bimolecular surface reaction of Al(CH₃)₃ and MoO₂Cl₂ adsorbates to Al(CH₃)₃Cl and MoO₂Cl adsorbates on the (321) face of molybdenum
functional: rev-vdW-DF2
remark: this method puts whole depositions too far uphill
reaction energy with each species adsorbed separately: 0.66 eV

CH₂C(C)CCHCHC* → CCHCHC* + CH₂CC* on Ru(0001)
functional: r2SCAN+rVV10//rev-vdW-DF2
remark: not checked against measurements
reaction energy with each species adsorbed separately: -0.38 eV

a-Si₃N₄ with 4.3 NH₂/nm² and 4.3 NH/nm², reaction Ru(chd)(CO)3 → Ru(chd)(CO)2* + CO (Ru(chd)(CO)3 = tricarbonyl(1,3-cyclohexadiene)ruthenium) at a full inhibitor layer of butanal (bound by butanal → C4H8O*; 0.9 per nm²), slab cell with a surface area of 1.16 nm²
functional: optB88-vdW//r2SCAN+rVV10
remark: not checked against measurements; its edge-sharing tetrahedra may be unusually reactive; one patch of a glass that a learned potential made; the slab has a lower form
energy change of reaction from isolated reactants to adsorbed products: -0.05 eV
energy of the separated products relative to the separated reactants: 0.23 eV

the reaction MoN(CO)* → Mo(CO)* + N* on Mo/N-terminated β-Mo2N(001)
functional: r2SCAN+rVV10//rev-vdW-DF2
remark: this method puts whole depositions too far uphill
reaction energy with each species adsorbed separately: 0.21 eV

reaction Zr(CH2)* → Zr* + CH2* on Si-terminated ZrSi2(021) (axes c < a < b)
functional: r2SCAN+rVV10//rev-vdW-DF2
remark: this method puts whole depositions too far uphill
reaction energy with each species adsorbed separately: -0.05 eV

the reaction SiF2* → SiF* + F* on Si-terminated PtSi(011) (axes b < a < c)
functional: rev-vdW-DF2
remark: not checked against measurements
reaction energy with each species adsorbed separately: -0.28 eV

amorphous HfO2 with 6.7 OH per nm², reaction Hf(NMe2)4 → Hf(NMe2)3* + NMe2* (Hf(NMe2)4 = tetrakis(dimethylamido)hafnium), 1.19 nm² cell
functional: ωB97M-V//r2SCAN+rVV10
remark: not checked against measurements; one patch of a glass that a learned potential made
energy change of reaction from isolated reactants to adsorbed products: -1.49 eV

hydroxylated monoclinic ZrO2(-111), with 4.5 bridging OH per nm², reaction Ru(tmm)(CO)3 → Ru(tmm)(CO)2* + CO (Ru(tmm)(CO)3 = tricarbonyl(trimethylenemethane)ruthenium) at a full inhibitor layer of 3-hexyne (bound by hexyne + H* → C6H11*; 3.0 per nm²), less one molecule per cell,, 1.33 nm² cell
functional: HSE06-D3(BJ)//r2SCAN+rVV10
remark: not checked against measurements; the reference layer relaxed to a lower form; the separated products may be too high
energy of the separated products relative to the separated reactants: 1.58 eV

a-SiCN:H (21 at.% H, Si₄₆N₃₂C₂₆H₂₈), reaction Si-N + H2O → Si-OH + H-N of one molecule with one Si-N bond, one 1.84 Å bond picked for low TS energy and forming Si–N–Si angles of 84° and 132°, with 1 N and 3 C on the attacked Si and 3 Si on the leaving N
functional: r2SCAN on r2SCAN+rVV10 geometries
remark: the same calculation in r2SCAN+rVV10 missed its lab check on reaction energies; the glass is a bond-switching model; this glass's gap and easiest reactions may be those of defects
product-state energy with the free molecule plus empty glass as the zero of energy (negative = more stable): -1.51 eV

a-Al₂O₃ slab with 7.2 surface OH per nm², reaction [C4H10O3P]* + Mo(PhEt)2 → [C4H10O3P]Mo(PhEt)* + PhEt (Mo(PhEt)2 = bis(ethylbenzene)molybdenum) at a full inhibitor layer of butylphosphonic acid (bound by BuPO3H2 + OH* → PC4H10O3* + H2O; 5.4 per nm²), slab cell with a surface area of 1.11 nm²
functional: r2SCAN+rVV10
remark: not checked against measurements; one patch of a glass that a learned potential made; the reference layer relaxed to a lower form; the separated products may be too high; the slab has a lower form
energy of the separated products relative to the separated reactants: 2.58 eV

bare W(110), reaction EtI → C2H5* + I* (EtI = iodoethane), 1.13 nm² cell
functional: r2SCAN+rVV10
remark: not checked against measurements
energy change of reaction from isolated reactants to adsorbed products: -3.79 eV

bare Cu(111) slab, reaction [C2H5S]* + Ru(EtCp)2 → EtCp* + [C2H5S]Ru(EtCp) (Ru(EtCp)2 = bis(ethylcyclopentadienyl)ruthenium) at a full inhibitor layer of ethanethiol (bound by EtSH → C2H5S* + ½ H2; 6.1 per nm²), less one molecule per cell,, slab cell with a surface area of 1.48 nm²
functional: rev-vdW-DF2//r2SCAN+rVV10
remark: not checked against measurements
energy of the separated products relative to the separated reactants: 2.76 eV

dissociation of adsorbed NHNH into 2 adsorbed NH on Ir(211)
functional: RPBE//rev-vdW-DF2
remark: not checked against measurements
reaction energy with each species adsorbed separately: -1.03 eV

step in which adsorbed C₂H₂ and adsorbed O react to give adsorbed CHC and adsorbed OH on Rh(211)
functional: optB88-vdW//rev-vdW-DF2
remark: not checked against measurements
reaction energy with each species adsorbed separately: -0.50 eV

Si(100) 2×1 with both atoms of every dimer bearing one H, etch step F2(g) → F (on a further Si) + F (on its neighbour Si), with the surface's Si-Si and Si-Si parted (the first reaction of F2 near the Si-Si back bond of (*Si)2(*SiH)SiH), A = 1.18 nm² per surface cell
functional: r2SCAN+rVV10
remark: not checked against measurements
ΔE_rxn (separated reactants → product): -6.03 eV

Si0.5Ge0.5(100)-(2×1), with one Cl on each dimer atom, etch step (*Ge)(*Si)SiCl2 + Cl(g) → (*Si)SiCl3 + *Ge• (Cl• breaking the Si-Ge back bond, from the Si side; once the site has reacted with 1 Cl2), 1.22 nm² cell
functional: HSE06-D3(BJ)//r2SCAN+rVV10
remark: not checked against measurements; includes the strain of a crowded layer; its electronic state is in doubt; one random arrangement of the alloy; without the halogen atom's spin-orbit coupling
ΔE_rxn (separated reactants → product): -2.32 eV

loss of one H atom from adsorbed AlHI₂ to the Al/Sc-terminated Al₃Sc(111) surface, leaving AlI₂* and H*
functional: r2SCAN+rVV10//rev-vdW-DF2
remark: this method puts whole depositions too far uphill
reaction energy with each species adsorbed separately: -0.22 eV

SiH₄* → SiH₃* + H* on Si-terminated C54-TiSi₂(111) with 8.8 Br/nm² preadsorbed, lateral cell area: 1.36 nm²
functional: rev-vdW-DF2
remark: not checked against measurements; the surface itself rearranges; the layer rearranges into a lower form than its reference; an adsorbed state may be short-lived; the layer has a lower arrangement that the search missed; the search may have missed a lower arrangement of the layer; may include a further rebuilding of the surface; the layer is metastable
reaction energy with each species adsorbed separately: 0.17 eV

the reaction Rh(PF3)4* → Rh(PF3)3* + PF3* on Al/Rh-terminated RhAl(110)
functional: r2SCAN+rVV10//rev-vdW-DF2
remark: this method puts whole depositions too far uphill
reaction energy with each species adsorbed separately: -2.03 eV

Al(N(CH₃)₂)3 + IrF₆ → Al(N(CH₃)₂)3F + IrF₅ (all species adsorbed, IrAl(110), Al/Ir termination)
functional: r2SCAN+rVV10//rev-vdW-DF2
remark: this method puts whole depositions too far uphill; the surface itself rearranges
reaction energy with each species adsorbed separately: -2.55 eV

decomposition SiHCl₂* → SiHCl* + Cl* over MnP-structured RhSi (011), Si termination, axes b < a < c
functional: r2SCAN+rVV10//rev-vdW-DF2
remark: not checked against measurements
reaction energy with each species adsorbed separately: -0.27 eV

amorphous TiO2 with 4.1 OH per nm², reaction O-[C5H13O2Si]* + MoO2Cl2 → O-MoOCl2(O[C5H13O2Si])* at a full inhibitor layer of trimethoxy(propyl)silane (bound by Si(nPr)(OMe)3 + H* → SiC5H13O2* + CH4O; 2.0 per nm²), less one molecule per cell,, 1.46 nm² cell
functional: r2SCAN+rVV10
remark: not checked against measurements; one patch of a glass that a learned potential made; other bonds change too
energy change of reaction from isolated reactants to adsorbed products: -0.70 eV

surface reaction CH₃CH(CH₃)NC(CH₂)NCH(CH₃)CH₃_ads → CH₃CH(CH₃)NCCH₂_ads + CH₃CH(CH₃)N_ads on NiSi₂(111), Si termination
functional: r2SCAN+rVV10//rev-vdW-DF2
remark: not checked against measurements
reaction energy with each species adsorbed separately: 0.76 eV

F atom transfer from adsorbed SiClF to the Si-terminated (112) surface of tetragonal MoSi₂, leaving SiCl*
functional: rev-vdW-DF2
remark: not checked against measurements; the surface itself rearranges
reaction energy with each species adsorbed separately: -0.22 eV

reaction Me-amd* → CH3NC(CH2)NCH3* + H* on Si-terminated CoSi2(111), Me-amd: N,N'-dimethylacetamidinate
functional: optB88-vdW//rev-vdW-DF2
remark: not checked against measurements
reaction energy with each species adsorbed separately: 0.26 eV

loss of one H atom from adsorbed CH₃ to the N/Ti-terminated TiN(100) surface, leaving CH₂* and H*
functional: optB88-vdW//rev-vdW-DF2
remark: not checked against measurements
reaction energy with each species adsorbed separately: 1.57 eV

loss of one H atom from adsorbed HCO to the surface, forming CO* and H*, on Si-terminated TaSi₂(101̄2)
functional: r2SCAN+rVV10//rev-vdW-DF2
remark: not checked against measurements
reaction energy with each species adsorbed separately: -0.17 eV

MoOCl₄* + SiCl₃* → MoOCl₃* + SiCl₄* step on the (110) surface of Mo₃Si with Si termination
functional: optB88-vdW//rev-vdW-DF2
remark: this method puts whole depositions too far uphill
reaction energy with each species adsorbed separately: 0.75 eV

SiOCH, modeled as methylated amorphous SiO₂ with 2.8 Si-CH₃ and 1.4 OH per nm², reaction O-H* + Ge2H6 → O-GeH3* + GeH4, slab cell with a surface area of 1.45 nm²
functional: r2SCAN+rVV10
remark: not checked against measurements; one patch of a glass that a learned potential made; the slab may have a lower form
energy change of reaction from isolated reactants to adsorbed products: -0.39 eV
energy of the separated products relative to the separated reactants: -0.07 eV
energy of desorption of the volatile product: 0.32 eV